Simulation summary

Compound  Case  Method  Remark  ΔE, separated reactants → adsorbed products [eV]  Overall reaction energy, separated reactants to separated products [eV]
HfO2(-111) (monoclinic, hydroxylated, terminal OH 2.3/nm², bridging OH 2.3/nm²)  reaction O-[C3H9Si]* + MoO2Cl2 → O-MoO2Cl* + [C3H9Si]Cl at a full inhibitor layer of (dimethylamino)trimethylsilane (bound by SiMe3(NMe2) + H* → SiC3H9* + C2H7N; 3.1 per nm²), 1.31 nm² cell  ωB97M-V//r2SCAN+rVV10  not checked against measurements  -1.23  -0.89